a free-standing (-111) film of 5 cation layers cut from monoclinic (P21/c) ZrO2, with 2 × (O replaced by NH) on each face per 44 Å² cell; one-shot HSE06 on r2SCAN+rVV10 orbitals and geometries (remark: not checked against measurements; sensitive to the arrangement of H); change in ionisation energy from the bare film (from the bulk band edge, mean of both faces) -1.10 eV